Relaxed structures from a DFT study of an ordered monolayer of the phosphonic acid C10H6F17O3P (R-PO(OH)2 → RPO3H* + ½ H2, R = 1H,1H,2H,2H-perfluorodecyl) on bare Pd(111)

They can include metastable forms, forms that only their symmetry keeps from distorting, and reference structures, such as a clean host or a free molecule. Many lattices were held, and may come from another functional. Learned potentials proposed many of the starting structures, and made any amorphous part.

A slab (10 C, 17 F, 5 H, 3 O, 1 P and 16 Pd atoms), relaxed in rev-vdW-DF2 with the first 8 atoms held:
52
Lattice="-5.5019 0 0 0 -4.7647 0 0 0 42" pbc="T T F"
Pd -2.751 -3.176 1
Pd 0 -3.176 1
Pd -4.126 -0.794 1
Pd -1.375 -0.794 1
Pd -4.126 -3.97 3.246
Pd -1.375 -3.97 3.246
Pd -2.751 -1.588 3.246
Pd 0 -1.588 3.246
Pd -4.134 -2.404 5.5
Pd -1.379 -2.414 5.485
Pd -5.494 -0.013 5.526
Pd -2.755 -0.026 5.485
Pd -2.758 -3.23 7.749
Pd -1.396 -0.853 7.729
Pd -0.044 -3.245 7.801
Pd -4.135 -0.843 7.775
O -0.129 -2.957 9.926
O -3.943 -0.976 9.949
H -3.383 -4.305 10.295
O -3.107 -3.324 10.323
P -4.362 -2.345 10.512
H -0.582 -0.603 12.212
C -4.539 -2.171 12.297
H -1.19 -2.229 12.62
H -3.674 -1.574 12.629
H -4.424 -3.17 12.746
C -0.352 -1.53 12.765
C -0.207 -1.191 14.242
F -1.97 -4.385 14.32
F -4.79 -0.162 14.378
F -2.438 -1.748 14.758
F -5.21 -2.274 14.923
C -1.52 -0.753 14.955
C -1.4 -0.483 16.5
F -3.198 -3.696 16.646
F -0.488 -4.251 16.678
F -3.642 -1.07 17.045
F -0.942 -1.621 17.092
C -2.732 -0.073 17.225
C -2.569 -4.597 18.775
F -1.653 -3.605 18.961
F -4.358 -3.038 18.962
F -2.106 -0.979 19.347
F -4.811 -0.412 19.356
C -3.887 -4.187 19.522
C -3.714 -3.948 21.064
F -2.805 -2.954 21.261
F -0.054 -2.418 21.285
F -3.265 -0.325 21.658
F -0.428 -4.523 21.8
C -5.016 -3.53 21.822
F -4.689 -3.274 23.11

A slab (10 C, 17 F, 5 H, 3 O, 1 P and 16 Pd atoms), relaxed in rev-vdW-DF2 with the first 8 atoms held:
52
Lattice="-5.5019 0 0 0 -4.7647 0 0 0 42" pbc="T T F"
Pd -2.751 -3.176 1
Pd 0 -3.176 1
Pd -4.126 -0.794 1
Pd -1.375 -0.794 1
Pd -4.126 -3.97 3.246
Pd -1.375 -3.97 3.246
Pd -2.751 -1.588 3.246
Pd 0 -1.588 3.246
Pd -4.133 -2.409 5.472
Pd -1.387 -2.402 5.503
Pd -2.743 -0.014 5.536
Pd -0.007 -0.036 5.49
Pd -0.019 -3.234 7.723
Pd -4.153 -0.86 7.739
Pd -2.795 -3.259 7.779
Pd -1.37 -0.85 7.814
O -3.141 -2.804 9.806
O -1.269 -0.977 9.97
P -2.019 -2.158 10.632
H -1.093 -4.182 10.662
O -0.977 -3.272 11.087
H -3.328 -0.576 11.724
C -2.743 -1.431 12.11
H -4.451 -2.786 12.369
H -1.911 -1.023 12.708
C -3.633 -2.345 12.962
H -3.047 -3.155 13.422
F -5.074 -0.535 13.52
C -4.236 -1.498 14.072
F -0.665 -2.794 14.497
F -3.226 -0.826 14.728
C -5.061 -2.286 15.136
F -4.278 -3.318 15.565
F -0.824 -0.456 15.958
C -0.029 -1.475 16.396
F -1.945 -2.806 16.89
F -4.422 -0.968 17.006
C -0.824 -2.298 17.476
F -0.021 -3.316 17.899
F -2.075 -0.461 18.327
C -1.257 -1.47 18.744
F -3.157 -2.805 19.291
F -0.136 -0.95 19.32
C -2.023 -2.289 19.846
F -1.213 -3.302 20.271
F -3.271 -0.455 20.723
C -2.438 -1.463 21.111
F -1.322 -0.939 21.694
F -4.324 -2.824 21.758
C -3.193 -2.258 22.23
F -2.405 -3.214 22.765
F -3.529 -1.381 23.205

A slab (10 C, 17 F, 5 H, 3 O, 1 P and 16 Pd atoms), relaxed in rev-vdW-DF2 with the first 8 atoms held:
52
Lattice="-5.5019 0 0 0 -4.7647 0 0 0 42" pbc="T T F"
Pd -2.751 -3.176 1
Pd 0 -3.176 1
Pd -4.126 -0.794 1
Pd -1.375 -0.794 1
Pd -4.126 -3.97 3.246
Pd -1.375 -3.97 3.246
Pd -2.751 -1.588 3.246
Pd 0 -1.588 3.246
Pd -4.127 -2.405 5.482
Pd -1.384 -2.406 5.499
Pd -2.743 -0.018 5.522
Pd -0.003 -0.037 5.495
Pd -0.004 -3.22 7.724
Pd -2.769 -3.236 7.775
Pd -4.142 -0.84 7.756
Pd -1.353 -0.84 7.801
O -2.95 -3.075 9.941
O -1.263 -1.091 9.934
H -3.506 -4.513 10.302
O -3.784 -0.728 10.338
P -2.53 -1.71 10.516
H -0.82 -3.487 12.197
C -2.358 -1.911 12.298
H -3.228 -2.511 12.615
H -0.208 -1.869 12.633
C -1.05 -2.567 12.763
H -2.472 -0.92 12.763
C -1.202 -2.926 14.235
F -4.941 -4.498 14.308
F -2.118 -3.959 14.355
F -4.474 -2.373 14.759
C -5.392 -3.368 14.949
F -1.709 -1.852 14.926
C -0.012 -3.647 16.493
F -3.726 -0.446 16.636
F -0.926 -4.642 16.668
F -3.267 -3.074 17.033
F -0.465 -2.51 17.091
C -4.183 -4.066 17.216
C -4.342 -4.307 18.766
F -2.546 -1.096 18.943
F -5.255 -0.537 18.954
F -2.097 -3.722 19.337
F -4.805 -3.162 19.341
C -3.018 -4.713 19.506
C -3.18 -0.188 21.049
F -1.342 -1.726 21.258
F -4.093 -1.177 21.255
F -3.62 -3.808 21.646
F -0.957 -4.386 21.764
C -1.873 -0.61 21.797
F -2.189 -0.862 23.089

A slab (10 C, 17 F, 5 H, 3 O, 1 P and 20 Pd atoms), relaxed in rev-vdW-DF2 with the first 10 atoms held:
56
Lattice="-6.8773 2.3824 0 0 -4.7647 0 0 0 42" pbc="T T F"
Pd -2.751 -3.176 1
Pd 0 -3.176 1
Pd -4.126 -0.794 1
Pd -1.375 -0.794 1
Pd -5.502 1.589 1
Pd -1.375 -3.97 3.246
Pd -5.502 -1.588 3.246
Pd -2.751 -1.588 3.246
Pd 0 -1.588 3.246
Pd -4.126 0.795 3.246
Pd -4.124 -2.397 5.485
Pd -1.36 -2.394 5.495
Pd -5.505 0 5.536
Pd -2.742 -0.019 5.481
Pd -6.866 2.377 5.512
Pd -2.733 -3.197 7.736
Pd -4.093 -0.825 7.749
Pd -0.001 -3.187 7.802
Pd -1.38 -0.808 7.764
Pd -5.456 1.55 7.803
O -5.312 -2.91 9.903
O -0.128 -3.304 9.965
H -0.625 -1.842 10.45
P -6.524 -2.255 10.573
O -0.895 -0.87 10.581
H -4.573 -0.38 11.77
H -3.899 -2.006 12.016
C -6.065 -1.919 12.284
C -4.659 -1.297 12.379
H -6.834 -1.255 12.715
H -6.103 1.897 12.843
F -2.682 0.676 13.461
F -2.055 -1.441 13.618
C -4.377 -0.944 13.827
C -2.909 -0.5 14.132
F -5.216 0.084 14.22
F -4.664 -2.019 14.638
F -0.888 -3.427 15.381
F -0.249 -0.781 15.502
C -2.586 -0.31 15.661
C -1.121 0.144 15.999
F -3.449 0.619 16.161
F -2.805 -1.5 16.288
F -5.856 -0.639 17.185
C -0.841 0.287 17.544
F -5.425 -2.771 17.602
C -6.24 -1.723 17.917
F -1.666 -3.521 18.059
F -1.125 -0.905 18.134
F -3.801 -0.616 19.055
C -6.037 -1.384 19.439
F -6.537 -0.143 19.685
F -4.027 -2.627 19.919
C -4.54 -1.379 19.892
F -6.703 -2.28 20.222
F -4.465 -0.857 21.137

A slab (10 C, 17 F, 5 H, 3 O, 1 P and 20 Pd atoms), relaxed in rev-vdW-DF2 with the first 10 atoms held:
56
Lattice="-6.8773 2.3824 0 0 -4.7647 0 0 0 42" pbc="T T F"
Pd -2.751 -3.176 1
Pd 0 -3.176 1
Pd -4.126 -0.794 1
Pd -1.375 -0.794 1
Pd -5.502 1.589 1
Pd -1.375 -3.97 3.246
Pd -5.502 -1.588 3.246
Pd -2.751 -1.588 3.246
Pd 0 -1.588 3.246
Pd -4.126 0.795 3.246
Pd -4.109 -2.393 5.506
Pd -1.378 -2.395 5.499
Pd -5.49 -0.011 5.479
Pd -2.749 0.005 5.537
Pd -6.865 2.363 5.479
Pd -6.855 -0.81 7.728
Pd -5.506 1.572 7.748
Pd -4.097 -0.797 7.755
Pd -1.339 -0.809 7.758
Pd -2.685 -3.19 7.857
O -4.422 -0.967 9.889
O -2.686 -2.896 10.063
H -4.921 0.45 10.185
O -5.224 1.431 10.182
P -4.014 -2.315 10.516
H -6.048 -1.044 11.961
C -4.128 -2.059 12.303
H -3.464 -1.216 12.56
H -6.192 2.073 12.594
C -5.599 -1.769 12.661
H -3.759 -2.951 12.833
F -0.839 -2.314 13.672
C -5.746 -1.199 14.053
F -5.086 0.019 14.138
F -1.074 0.3 14.119
C -0.364 -3.342 14.449
F -5.175 -2.028 14.989
F -2.367 -1.428 15.713
F -2.936 -3.568 15.812
C -0.616 -3.02 15.963
C -2.096 -2.619 16.318
F -6.662 0.383 16.315
F -0.291 -4.127 16.691
F -4.091 -0.835 17.604
F -4.705 -2.96 17.767
C -2.367 -2.471 17.861
C -3.829 -2.02 18.226
F -1.486 -1.554 18.353
F -2.138 -3.669 18.469
F -5.897 -0.267 19.484
F -6.436 -2.364 19.829
C -4.085 -1.833 19.762
C -5.545 -1.398 20.132
F -3.238 -0.883 20.246
F -3.844 -3.007 20.414
F -5.593 -1.168 21.464

A slab (10 C, 17 F, 5 H, 3 O, 1 P and 20 Pd atoms), relaxed in rev-vdW-DF2 with the first 10 atoms held:
56
Lattice="-6.8773 2.3824 0 0 -4.7647 0 0 0 42" pbc="T T F"
Pd -2.751 -3.176 1
Pd 0 -3.176 1
Pd -4.126 -0.794 1
Pd -1.375 -0.794 1
Pd -5.502 1.589 1
Pd -1.375 -3.97 3.246
Pd -5.502 -1.588 3.246
Pd -2.751 -1.588 3.246
Pd 0 -1.588 3.246
Pd -4.126 0.795 3.246
Pd -4.128 -2.382 5.531
Pd -1.372 -2.4 5.48
Pd -5.488 -0.008 5.508
Pd -2.748 -0.007 5.486
Pd -6.86 2.363 5.496
Pd -0.003 -3.188 7.745
Pd -1.37 -0.805 7.736
Pd -2.718 -3.198 7.759
Pd -4.102 -0.825 7.794
Pd -5.527 1.578 7.807
O -5.615 1.328 9.917
O -3.931 -0.668 9.953
H -3.407 -2.127 10.416
O -3.134 -3.102 10.521
P -4.389 0.672 10.56
H -6.29 -1.193 11.802
H -0.091 -1.954 12.076
C -4.799 0.357 12.287
C -6.196 -0.278 12.414
H -4.014 -0.294 12.708
H -4.76 1.311 12.835
F -1.253 0.105 13.509
F -1.898 -2.548 13.67
C -6.449 -0.639 13.865
C -1.033 -3.481 14.18
F -5.596 -1.661 14.245
F -6.162 0.436 14.674
F -3.029 -0.577 15.447
F -3.692 -3.229 15.536
C -1.348 -3.672 15.708
C -2.81 0.628 16.048
F -0.478 -4.594 16.208
F -1.134 -2.479 16.331
F -4.947 -0.961 17.242
C -3.091 0.506 17.593
F -5.385 1.17 17.653
C -4.565 0.126 17.969
F -2.258 -0.436 18.124
F -2.819 -3.056 18.166
F -0.142 -3.299 19.131
C -4.76 -0.209 19.494
F -4.284 -1.461 19.734
C -6.251 -0.18 19.965
F -6.73 1.08 20.009
F -4.064 0.672 20.268
F -6.324 -0.71 21.207

A slab (10 C, 17 F, 5 H, 3 O, 1 P and 24 Pd atoms), relaxed in rev-vdW-DF2 with the first 12 atoms held:
60
Lattice="-8.2528 0 0 0 -4.7647 0 0 0 42" pbc="T T F"
Pd -5.502 -3.176 1
Pd -2.751 -3.176 1
Pd 0 -3.176 1
Pd -6.877 -0.794 1
Pd -4.126 -0.794 1
Pd -1.375 -0.794 1
Pd -6.877 -3.97 3.246
Pd -4.126 -3.97 3.246
Pd -1.375 -3.97 3.246
Pd -5.502 -1.588 3.246
Pd -2.751 -1.588 3.246
Pd 0 -1.588 3.246
Pd -6.868 -2.391 5.512
Pd -4.124 -2.398 5.486
Pd -1.367 -2.402 5.481
Pd -8.242 -0.019 5.503
Pd -5.51 -0.004 5.533
Pd -2.749 -0.018 5.481
Pd -2.727 -3.212 7.749
Pd -4.09 -0.84 7.747
Pd -5.464 -3.234 7.789
Pd -0.017 -3.203 7.761
Pd -6.894 -0.821 7.807
Pd -1.38 -0.824 7.752
O -5.252 -2.897 9.862
O -6.953 -0.917 9.966
H -7.398 -4.203 10.526
P -6.427 -2.227 10.589
O -7.647 -3.239 10.724
H -4.434 -0.267 11.536
H -3.714 -1.881 11.745
C -5.835 -1.815 12.242
C -4.438 -1.171 12.172
H -6.573 -1.145 12.712
H -5.804 -2.739 12.838
F -2.413 -3.87 12.986
F -1.7 -1.201 12.996
C -3.986 -0.78 13.565
C -2.497 -0.299 13.652
F -4.781 -4.512 14.04
F -4.157 -1.833 14.434
F -0.269 -3.297 14.509
F -7.895 -0.645 14.711
C -1.944 -0.134 15.113
C -0.446 -4.434 15.238
F -2.043 -1.34 15.738
F -2.734 -3.999 15.766
F -6.322 -2.952 16.004
F -6.023 -0.305 16.594
C -8.238 -4.174 16.727
C -6.695 -3.921 16.89
F -0.652 -3.086 17.204
F -0.325 -0.486 17.486
F -4.164 -2.523 17.642
C -6.262 -3.474 18.331
F -4.114 -4.563 18.464
C -4.716 -3.358 18.548
F -6.793 -2.251 18.603
F -6.737 -4.368 19.246
F -4.5 -2.857 19.786

A slab (10 C, 17 F, 5 H, 3 O, 1 P and 24 Pd atoms), relaxed in rev-vdW-DF2 with the first 12 atoms held:
60
Lattice="-1.3755 7.1471 0 -5.5019 0 0 0 0 42" pbc="T T F"
Pd -5.502 1.589 1
Pd -2.751 1.589 1
Pd -4.126 3.971 1
Pd -1.375 3.971 1
Pd -5.502 6.354 1
Pd -2.751 6.354 1
Pd -4.126 0.795 3.246
Pd -1.375 0.795 3.246
Pd -5.502 3.177 3.246
Pd -2.751 3.177 3.246
Pd -4.126 5.559 3.246
Pd -1.375 5.559 3.246
Pd -2.743 0.005 5.507
Pd -4.121 2.379 5.5
Pd -1.386 2.382 5.512
Pd -5.5 4.759 5.48
Pd -2.751 4.781 5.513
Pd -1.375 7.146 5.492
Pd -5.493 1.599 7.748
Pd -5.49 6.338 7.725
Pd -2.755 1.599 7.814
Pd -4.129 3.964 7.756
Pd -1.357 3.967 7.764
Pd -2.729 6.326 7.8
O -2.87 1.461 9.921
O -2.563 6.59 9.874
H -5.418 5.853 10.419
P -2.241 0.261 10.638
C -4.884 6.289 11.284
H -3.603 4.536 11.544
H -1.256 1.722 11.937
H -5.614 6.889 11.852
O -1.54 0.784 11.98
F -6.025 3.623 11.953
C -4.236 5.204 12.153
C -5.254 4.348 12.873
H -3.594 5.663 12.922
F -3.99 2.365 13.053
F -6.144 5.11 13.595
C -4.582 3.319 13.841
F -1.204 2.299 14.273
F -3.597 3.96 14.545
F -4.584 0.476 14.672
C -5.539 2.656 14.895
C -4.966 1.387 15.613
F -1.402 0.011 15.802
F -5.815 3.596 15.84
F -3.871 1.772 16.336
C -0.484 0.669 16.573
F -5.676 6.135 16.861
F -2.525 4.86 17.134
F -1.135 1.593 17.334
C -6.667 6.784 17.539
C -2.145 5.713 18.126
F -4.734 0.329 18.575
F -3.251 6.349 18.616
F -5.866 4.301 18.914
C -1.548 4.843 19.283
F -2.416 3.844 19.56
F -1.366 5.579 20.399

A slab (10 C, 17 F, 5 H, 3 O, 1 P and 24 Pd atoms), relaxed in rev-vdW-DF2 with the first 12 atoms held:
60
Lattice="-1.3755 7.1471 0 -5.5019 0 0 0 0 42" pbc="T T F"
Pd -5.502 1.589 1
Pd -2.751 1.589 1
Pd -4.126 3.971 1
Pd -1.375 3.971 1
Pd -5.502 6.354 1
Pd -2.751 6.354 1
Pd -4.126 0.795 3.246
Pd -1.375 0.795 3.246
Pd -5.502 3.177 3.246
Pd -2.751 3.177 3.246
Pd -4.126 5.559 3.246
Pd -1.375 5.559 3.246
Pd -2.745 0.005 5.488
Pd -4.125 2.403 5.507
Pd -1.372 2.385 5.476
Pd -5.497 4.765 5.507
Pd -2.761 4.765 5.518
Pd -1.378 7.14 5.497
Pd -5.505 1.589 7.745
Pd -2.741 1.586 7.742
Pd -1.38 3.949 7.738
Pd -5.496 6.367 7.733
Pd -2.73 6.355 7.784
Pd -4.137 3.922 7.853
O -2.799 6.24 9.947
O -4.26 4.073 10.078
O -5.32 6.445 10.121
H -6.228 6.092 10.307
P -4.024 5.507 10.514
H -2.071 0.656 11.804
C -3.896 5.714 12.307
C -2.528 0.079 12.625
H -2.95 5.237 12.614
H -3.559 0.44 12.747
H -4.713 5.183 12.819
F -0.998 2.592 13.289
F -0.419 0.026 13.722
C -1.748 0.404 13.875
F -3.054 2.377 14.11
C -1.763 1.929 14.222
F -3.613 6.859 14.962
F -1.918 4.548 15.184
F -5.245 4.142 15.389
C -1.242 2.296 15.648
F -5.568 1.644 15.871
C -0.983 3.829 15.875
F -2.169 1.867 16.554
F -6.141 6.457 16.605
C -1.061 4.237 17.387
C -5.947 5.652 17.688
F -2.374 4.236 17.75
F -4.607 5.509 17.884
F -5.894 3.307 18.13
F -3.891 1.187 18.582
F -2.265 6.896 18.581
C -6.572 6.353 18.942
C -4.323 0.351 19.553
F -1.271 5.425 19.925
F -4.634 6.995 20.212
F -5.078 1.054 20.427

A slab (10 C, 17 F, 5 H, 3 O, 1 P and 24 Pd atoms), relaxed in rev-vdW-DF2 with the first 12 atoms held:
60
Lattice="-8.2528 0 0 0 -4.7647 0 0 0 42" pbc="T T F"
Pd -5.502 -3.176 1
Pd -2.751 -3.176 1
Pd 0 -3.176 1
Pd -6.877 -0.794 1
Pd -4.126 -0.794 1
Pd -1.375 -0.794 1
Pd -6.877 -3.97 3.246
Pd -4.126 -3.97 3.246
Pd -1.375 -3.97 3.246
Pd -5.502 -1.588 3.246
Pd -2.751 -1.588 3.246
Pd 0 -1.588 3.246
Pd -2.748 -4.762 5.539
Pd -6.885 -2.403 5.479
Pd -4.122 -2.393 5.506
Pd -1.389 -2.398 5.506
Pd -5.5 -0.013 5.479
Pd -0.007 -0.014 5.482
Pd -8.236 -3.197 7.746
Pd -6.875 -0.815 7.727
Pd -1.402 -0.802 7.748
Pd -5.525 -3.197 7.757
Pd -4.174 -0.812 7.766
Pd -2.815 -3.194 7.86
O -1.075 -0.967 9.879
O -2.812 -2.894 10.07
H -0.584 -4.318 10.162
O -0.276 -3.337 10.153
P -1.479 -2.315 10.509
H -7.662 -1.071 11.844
C -1.311 -2.059 12.295
H -7.497 -2.714 12.477
C -8.075 -1.785 12.576
H -1.953 -1.205 12.572
H -1.669 -2.945 12.845
F -5.884 -0.024 13.254
F -5.624 -2.137 13.865
C -7.81 -1.21 13.949
F -0.201 -4.753 14.095
C -6.275 -0.972 14.168
F -3.858 -4.136 14.87
F -0.04 -2.03 14.937
F -3.642 -1.489 15.469
C -5.826 -0.517 15.599
C -4.271 -0.315 15.766
F -6.458 -4.107 15.881
F -1.87 -3.489 16.492
F -6.229 -1.457 16.498
F -1.639 -0.843 17.089
C -3.829 -4.643 17.215
C -2.278 -4.438 17.382
F -4.455 -3.469 17.517
F -8.028 -2.954 18.094
F -4.236 -0.828 18.103
C -1.828 -3.992 18.817
F -7.896 -0.24 18.865
C -0.28 -3.821 18.994
F -2.407 -2.795 19.113
F -2.235 -0.148 19.737
F -0.049 -3.34 20.238
